Simulation summary

When an O atom (neighbours Zn at 1.89 Å (which has 4 O), Zn at 2.02 Å (4 O), Zn at 2.07 Å (4 O), Zn at 2.16 Å (4 O)) in amorphous oxide of Ga and Zn in the atomic ratio 1:2 (defect-free, quenched sample 7, rearranged to a lower form, 1 eV broadening, energy scale calibrated to ZnO's measured peak) is calculated with r2SCAN with a full core hole (remark: such values missed their lab check; a learned potential made the glass), the onset of the O K-edge absorption (where the cross-section reaches 0.25 Mb) is 531.58 eV, the centroid of the O K-edge absorption (over 528 to 548 eV) is 538.42 eV, the peak energy of the O K-edge absorption (1st of 4 peaks) is 533.9 eV, the peak energy of the O K-edge absorption (2nd of 4 peaks) is 536.7 eV, the peak energy of the O K-edge absorption (3rd of 4 peaks) is 541.7 eV and the peak energy of the O K-edge absorption (4th of 4 peaks) is 545.4 eV. We ran r2SCAN+rVV10 on an N atom (in C8H21N2Si; bonded to 2 C and Si) of reacted SiH2(NEt2)2 (split into C8H21N2Si (on W) and H (on W)) on bare W(110) (coverage 0.67 per nm²) (remark: other products may be lower) and found that its shortest bond length N-C is 1.46 Å, its longest bond length N-C is 1.47 Å, its bond length N-Si is 1.72 Å and its height above the adsorbate-free surface's top heavy atom is 3.6 Å. When the fluorinated monoclinic ZrO2(001) surface bearing 7.5 bridging F/nm², after 3.7 O/nm² were each substituted by 2 F (1.07 nm² cell) is calculated with r2SCAN+rVV10, the mean Bader charge (added F bonded to 1 Zr) is -0.66 e and the mean F-Zr bond length (added F bonded to 1 Zr) is 1.890 Å. We ran r2SCAN + T-matrix on Te on Si's site in diamond cubic Si [Fd-3m] (charge +2) (remark: not checked against measurements) and found that its lowest resonant phonon-scattering frequency (sharp or broad, from the scattering phase shifts) is 2.8 THz. When an O atom (bonded to 3 In and 1 Ga; 2.76 Å from the defect) at an O vacancy with one H 3.5 Å away (charge -1; as H on metal; the missing O was bonded to 3 In and 1 Zn; the metals nearest to the vacant site are In at 1.9 Å, In at 2.2 Å, In at 2.2 Å, In at 2.4 Å and Zn at 2.9 Å) in amorphous In-Ga-Zn oxide (In:Ga:Zn = 4:2:3) is calculated with LAK on r2SCAN geometries (remark: such values missed their lab check; a learned potential made the glass; it may ionize in a larger cell; metals trap two of the electrons, and in HSE06 such forms are almost never as stable as charge +1), the quadrupole coupling C_Q of ¹⁷O is 1.84 MHz. When interstitial B in ScAl [Pm-3m] (most stable site, B next to 2 Al and 4 Sc, B taken from α-rhombohedral B) is calculated with r2SCAN meta-GGA (remark: not checked against measurements), the solution energy (without zero-point energy) is 0.96 eV. We ran r2SCAN on HSE06 geometries on a pair made of an aluminum vacancy and a scandium-on-aluminum substitution (VAl–ScAl) in AlN (charge -1, spin 1, about Cs symmetry, nucleus: Sc with 5 N at 1.96 to 2.73 Å, part of the defect, 4.32 Å from the atom with the most spin) and found that its net spin on the atom (in its Voronoi cell) is 0.007 electrons. When the reaction AsH3(g) → AsH2* + H* (dissociative adsorption; AsH2 goes to the Ga atom and H to the As atom) at two bonded surface atoms (bare Ga and bare As) on clean GaAs(110) surface under −3.0% in-plane strain (1.27 nm² cell) is calculated with ωB97M-V//r2SCAN+rVV10 (remark: r2SCAN+rVV10 missed its lab check on barriers), the activation barrier (from the adsorbed state) is 1.50 eV, the transition-state energy (relative to the separated reactants) is 0.85 eV and the reverse barrier is 0.95 eV. When the reaction O-NbF4* + H2O → O-NbF3(OH)* + HF (co-reactant's ligand exchange; following O-H* + NbF5 → O-NbF4* + HF; the grafted Nb is bonded to one O and one OH of the surface) on low-cristobalite SiO2(101) carrying 4.9 single (Q³) SiOH groups per 100 Å² (1.63 nm² cell) is calculated with transition-state theory on r2SCAN+rVV10 (remark: this method missed its lab check on barriers; the products lie above the transition state), the log10 of the rate of crossing the barrier in s⁻¹ (from the gas at 1 Torr, per free site, 200 °C) is 2.4, the log10 of the rate of crossing the barrier in s⁻¹ (from the gas at 1 Torr, per free site, 300 °C) is 2.3, the log10 of the rate of crossing the barrier in s⁻¹ (from the gas at 1 Torr, per free site, 400 °C) is 2.2, the log10 of the rate constant of crossing the barrier in s⁻¹ (from the adsorbed state, 100 °C) is 0.9, the log10 of the rate constant of crossing the barrier in s⁻¹ (from the adsorbed state, 200 °C) is 3.2 and the log10 of the rate constant of crossing the barrier in s⁻¹ (from the adsorbed state, 300 °C) is 4.8. When the gas-phase dissociation Zr(NH2)3(NMe2)⁺ → Zr(NH2)3 + NMe2⁺ (rearranged) is calculated with ωB97M-V//ωB97X-D3(BJ) (remark: not checked against measurements), the dissociation energy at 0 K is 2.39 eV. We ran HSE06 ΔSCF on r2SCAN+rVV10 geometries on a surface O atom (bonded to N and 2 Hf; 0.2 Å below the adsorbate-free surface's top heavy atom) beside reacted XeF2 (split into Xe (with no bond to the surface) and 2 × F (on Hf)) on amino-functionalized (001) facet of monoclinic-phase HfO2, carrying 3.8 NH2 bridges and 3.8 OH bridges per nm² (coverage 0.95 per nm²) (remark: its lab check passed, but had no case like this; the surface is metastable, as it has a lower form; other products may be lower) and found that its core-level O 1s binding energy (from the vacuum level of the adsorbate-free surface, calibrated to one measured line) is 537.55 eV and its core-level O 1s binding-energy shift (relative to the substrate's own line) is 2.85 eV. When a surface Ru atom (bonded to 3 H and 9 Ru, and to Ga of the adsorbate; 0.1 Å above the adsorbate-free surface's top heavy atom) beside intact adsorbed GaCl3 on Ru(0001), with a full layer of H in fcc hollows (coverage 0.99 per nm²) is calculated with r2SCAN on r2SCAN+rVV10 geometries, the Bader charge of Ru (ground state) is 0.05 e and the Bader charge of Ru (with the core hole, counting its charge) is -0.26 e. We ran HSE06-D3(BJ)//r2SCAN+rVV10 on the ligand transfer F* + SiCl3(CH3) → Cl* + SiFCl2(CH3), which hands Cl to a top Zn atom (originally bonded to 5 F) on ZnF2(110) (1.65 nm² cell) (remark: r2SCAN+rVV10 missed its lab check on barriers) and found that its activation barrier (from the adsorbed state) is 0.78 eV, its transition-state energy (relative to the separated reactants) is -0.16 eV and its reverse barrier (from the adsorbed products) is 1.01 eV. We ran B3LYP-D4/C-PCM on the intermediate in the aqueous cleavage of the Si-O bond of SiH(GeH3)2-OH (a cluster model of SiGe) by acid hydrolysis with H3O⁺ (3 further explicit waters, etchant at 1 mol/L, associative path; at this point: adduct) and found that its Si-O distance (bond to the leaving group) is 1.879 Å. When the band of the wag of CH2 bonded to C and N (mixed with the umbrella of CH3 bonded to C; one mode per cell) at the reacting site after the step N-Hf(NH2)(NEtMe)2* + NH3 → N-Hf(NH2)2(NEtMe)* + HNEtMe (earlier: Hf(NEtMe)4 binds at N-H and loses NEtMe as HNEtMe, then NH3 replaces the grafted group's NEtMe with NH2, releasing HNEtMe) on NH2/NH-terminated β-Si3N4(0001) (6.0 NH2 nm⁻², 6.0 NH nm⁻²) (1.5 nm² cell) is calculated with rev-vdW-DF2 (remark: not checked against measurements; the product may have lower forms), the infrared intensity (per cell, field normal to the surface) is 0.8 km/mol. When a cobalt-on-boron substitution (CoB) in zinc-blende BN (charge +1, spin 1/2, about Cs symmetry, nucleus: Co with 4 N at 1.74 to 1.75 Å, part of the defect and with the most spin) is calculated with HSE06 hybrid DFT (remark: not checked against measurements), the quadrupole coupling eQVzz/h of ⁵⁹Co is -114 MHz and the field-gradient asymmetry η is 0.66. We ran LAK on r2SCAN geometries on an O atom (bonded to 2 In and 2 Zn; 3.94 Å from the defect) at an O vacancy (charge +2; the missing O was bonded to 2 In, 1 Ga and 1 Zn; nearest metals Zn at 2.3 Å, Ga at 2.3 Å, In at 2.4 Å, In at 2.4 Å and Zn at 3.7 Å) in InGaZnO4 (amorphous, quench rate = 3 K/ps) (remark: such values missed their lab check; a learned potential made the glass) and found that its quadrupole coupling C_Q of ¹⁷O is -1.38 MHz. We ran GGA-PBEsol on a pair made of a nitrogen-on-selenium substitution and a chlorine-on-selenium substitution (NSe–ClSe) in 2H-WSe2 (2H polytype, at the measured lattice, charge 0, C3v symmetry, local vibrational mode: the 2nd highest of 3) and found that its harmonic wavenumber is 571 cm-1. When structurally amorphous Ru35Nb65 (melt-quenched) is calculated with LDA on PBEsol geometries (remark: not fully relaxed; a learned potential made the glass), the density of states at the Fermi level is 0.96 states/(eV atom). When wurtzite AlN co-doped with Ga (8.33% of cation sites) and Y (8.33% of cation sites) (stress-free, one quasi-random Al40Ga4Y4N48 cell, lowest unconstrained path found for polarization reversal in 48 formula units) is calculated with r2SCAN meta-GGA (remark: not checked against measurements), the switching barrier is 74.3 meV per formula unit. When polar Pca2₁ HfO2 containing Lu on 6.25% of cation sites together with compensating O-site vacancies on 1.56% of O sites (clamped to the polar phase's (111) plane at -2% biaxial strain, in its own lowest orientation, one quasi-random Hf30Lu2O63 cell) is calculated with r2SCAN+rVV10, the effective coordination number of Lu is 6.3, the mean bond length of Lu is 2.198 Å, the effective coordination number of Hf is 6.7, the mean bond length of Hf is 2.115 Å, the effective coordination number of O is 3.4 and the mean bond length of O is 2.118 Å. When the O atom (of those within 4 Å) whose 1s level changes most at interstitial H (charge -1) in amorphous indium gallium zinc oxide with an atomic ratio of In:Ga:Zn = 5:1:3 is calculated with LAK ΔSCF on r2SCAN geometries (remark: not checked against measurements; a learned potential made the glass; some sites include a lasting rearrangement of the glass; most sites probably have a lower form), the scatter (1σ) of the core-level O 1s binding-energy shift (over 24 sites) is 0.38 eV. When the reaction Si3H8* → SiH3SiH2SiH2* + H* on Si-terminated NiSi2(111) precovered with 7.8 CO per nm² (1.15 nm² cell) is calculated with optB88-vdW//rev-vdW-DF2 (remark: the same calculation in rev-vdW-DF2 missed its lab check on clean surfaces' barriers; the surface itself rearranges; the layer rearranges into a lower form than its reference; an adsorbed state may be short-lived; the layer has a lower arrangement that the search missed; counts from the reactant's rearranged layer; the top may be too high, as its layer is in a higher form than the reactant's; the layer is metastable), the activation barrier from the adsorbed reactant is 0.73 eV. We ran r2SCAN meta-GGA on an O atom (bonded to 1 In and 2 Ga; to 2 In and 2 Ga without the defect; 3.23 Å from the defect) at an O vacancy (charge 0; the missing O was bonded to 2 In and 1 Ga; nearest metals In at 1.4 Å, Ga at 1.8 Å, In at 2.9 Å, In at 3.3 Å and Zn at 3.5 Å) in amorphous indium gallium zinc oxide with an atomic ratio of In:Ga:Zn = 3:1:1 (remark: such values missed their lab check; a learned potential made the glass; includes a lasting rearrangement of the glass) and found that its quadrupole coupling C_Q of ¹⁷O is 5.16 MHz and its field-gradient asymmetry η is 0.22. We ran TASK on a Ga vacancy near the interface of HfO2 on GaN(0001) (6.1 Å into the GaN from interface 1, the Ga face, (0001), of GaN against HfO2, at a site bonded to 4 N) (remark: one site in one model; a metastable level in HSE06; the defect moves or rebonds away from this site; a broken-symmetry spin state; the same calculation in HSE06 missed its lab check) and found that its transition level above valence band of GaN (+2/+1) is 0.22 eV. When Ni on Ti's site in Ti [P63/mmc] is calculated with optB86b-vdW on r2SCAN geometries (remark: not checked against measurements), the solution energy (against bulk Ni) is -0.14 eV. We ran r2SCAN+rVV10 on EtSH adsorbed on bare 4H-SiC(11-20) (coverage 0.93 per nm², intact) (remark: at best metastable, as a reacted form is lower in r2SCAN+rVV10) and found that its shortest bond from adsorbate S to surface Si is 2.34 Å, its largest change in S-C bond length on adsorption is 0.013 Å and its largest change in S-H bond length on adsorption is 0.010 Å. When an added O atom (bonded to 2 Si at 1.60 to 1.63 Å with an angle of 122°; 2.9 Å into the amorphous Si3N4 from the interface) at interstitial O (charge +1; spin moment 1 μB; 2.9 Å into the amorphous Si3N4 from the interface) in a stack of SiO2-covered Si3N4 is calculated with HSE06 ΔSCF (remark: atoms' shifts narrowly missed their lab check; one small model of the interface; the mean of any spin-split line; atoms move off their sites; includes this model's interface dipole), the core-level O 1s binding-energy shift (relative to the mean line inside the amorphous SiO2 without the defect) is 0.08 eV. When the recoil ejection of GeCl from the surface of initially bare Ge(100), with buckled dimers (p(2×2)), then modified (added Cl: 6.3 per nm²) (kick along the outward normal to the group GeCl as a whole, which has 3 Ge-Ge bonds to the surface and whose Ge lies 2.03 Å below the highest atom, 1.28 nm² cell at 0 K) is calculated with HSE06 on r2SCAN geometries (remark: the same calculation in r2SCAN missed its lab check on differences between elements' cohesive energies), the frozen-atom removal energy (to take neutral GeCl far away with every atom frozen) is 4.87 eV. When SiH2CH3 on nickel-terminated δ-Ni2Si(100) (axes b < a < c) with a pre-existing silicon coverage of 13.4 atoms per nm² (1.05 nm² cell) is calculated with optB88-vdW//rev-vdW-DF2 (remark: the same calculation in rev-vdW-DF2 missed its lab check on clean surfaces; the surface itself rearranges), the formation energy (against CH4(g), SiH4(g) and H2(g)) is -0.75 eV and the change in adsorption energy from the clean surface (positive if weaker) is 0.78 eV. When the transition state for the gas-phase protolysis reaction RuCl2(CO)3 + CH3OH → Ru(CH3O)Cl(CO)3 + HCl (singlet path) is calculated with ωB97X-V, the magnitude of the imaginary frequency is 235 cm-1 and the total Hirshfeld charge on the first reactant's atoms is 0.20 e. When adsorbed F* on the (111) facet of Co [Fm-3m] (unreconstructed, with the B step (close-packed, with a triangular microfacet), on the vicinal (332) surface with terraces 11.3 Å wide, one F per 7.3 Å of step, with F at the step, bonded to 2 Co of the step's edge) is calculated with GGA-PBEsol (remark: converged only to about 0.04 eV), the change in the work function from the clean surface's is 0.36 eV.